monoclinic ordered ZrPtSn$_{0.5}$Ge$_{0.5}$ (space group #6) was studied in r2SCAN + spin-orbit coupling, where its r2SCAN band gap with spin-orbit coupling equals 1.06 eV.

Within r2SCAN+U, trigonal PuSrLiCl$_6$ (space group #163) is found to have an unsigned on-site spin magnetic moment (Pu, w/ SOC) of 4.56 Bohr magnetons and a total spin mag. moment incl. SO coupling of 4.86 μB per formula unit.

Within r2SCAN+rVV10 shifted to the HSE06 gap, monoclinic GdO$_2$H$_2$I (space group #11) is found to have a principal refractive index at 589 nm (axis close to the bc-plane normal) of 2.03, a refractive index n$_b$ at 589 nm of 2.10 and a principal refractive index at 589 nm (axis inclined 5° to c) of 2.12.

orthorhombic ordered Zr$_{0.5}$Ti$_{0.5}$Si$_2$ (space group #38) was studied in r2SCAN, where its unscreened Drude plasma frequency ħω_p equals 2.85 eV, its minimum principal-axis bare plasma energy ħω_p,min equals 2.00 eV, its energy of the lowest plasmon mode equals 18.65 eV, its solar absorptivity of the opaque material equals 46 %, its T$_{lum}$ (film thickness 10 nm) equals 18 % and its spectral width of the indefinite-permittivity range equals 0.00 eV.